Calculated properties

## MnCu$_3$Al$_4$ (P4/mmm), neutral manganese-on-copper antisite (next to 8 Al and 6 Cu), periodic cell with 32 atoms
PBEsol+DMFT results
maximum long-time d-shell magnetic moment in the paramagnetic phase: 2.632 μ_B
highest instantaneous on-site magnetic moment of the d electrons: 2.991 μ_B

## Ni2InGa2 (P-3m1), (0001) surface, 9.7 Å film
HSE results
WF: 4.55 eV

## Au$_7$Bi (Fm$\bar{3}$m), neutral gold-on-bismuth antisite, periodic cell with 32 atoms
GGA-PBEsol results
density of states within about 0.4 eV of the Fermi energy: 0.299 states/eV per atom

## Ni$_2$InSn$_3$ (P4$_2$/mcm)
HSE results
density of states within about 0.4 eV of the Fermi energy: 0.272 states/eV per atom

## Ca$_2$MgSe$_3$(100) surface (Immm), slab thickness = 4.0 Å
vdW-DF3-opt1 results
remark: doubtful: it includes the strain energy of another functional's geometry
surface energy per unit area: 0.74 J/m^2

## Ag$_2$HgSiSTe$_3$ (Cm)
HSE results
cell volume per atom: 29.8 Å³ per atom

## UFe2Si2 (I4/mmm, tetragonal), (100) face, 3.9 Å film
GGA-PBEsol results
surface energy per unit area: 1.87 J/m^2

## LaYRhCu (F-43m), (110) surface, 9.9 Å film
PBEsol+DMFT results
maximum long-time d-shell magnetic moment in the paramagnetic phase: 0.026 μ_B
highest instantaneous on-site magnetic moment of the d electrons: 1.202 μ_B
QP mass enhancement: 1.016

## RbNbI$_4$Cl$_2$ (P$\bar{1}$)
sX-LDA results
remark: doubtful: it includes the strain energy of another functional's geometry
mixing energy relative to RbNbCl$_6$ and RbNbI$_6$ in the R$\bar{3}$ structure: 4.009 meV atom⁻¹

## LaYAuZn (P4mm), neutral Y vacancy, 32-atom cell, from the pure elements
HSE results
remark: doubtful: it includes the strain energy of another functional's geometry
formation enthalpy: 1.57 eV

## Hf$_3$Ti$_5$Co$_4$Au$_4$ (Cm)
r²SCAN results
mean interatomic distance between hafnium and its 6 nearest neighbouring atoms: 2.699 angstrom
mean interatomic distance between titanium and its 6 nearest neighbouring atoms: 2.673 angstrom

## Sc$_2$TaNbO$_8$ (C2), neutral vacant oxygen site (site 2 of 4), periodic cell with 24 atoms
GGA-PBEsol results
calculated largest spacing between adjacent energy levels near the Fermi level: 2.620 eV
calculated occupied-unoccupied gap: 0.425 eV